Calculated properties

At the GGA-PBEsol level, CoNiZnO4 [Imma] (at 5 GPa) shows a volume per atom of 9 Å³/atom.

According to PET-OMAD-S (machine-learned potential), In4GaAs4Sb [R3m, #160] has a compression modulus of 53 GPa.